First-principles data

formula, symmetry, case, functional, remark, lower limit of the stable charge-state range [e]
alpha-Al2O3, R-3c, N on O's site next to Si on Al's site, HSE, shallow levels aren't counted, -2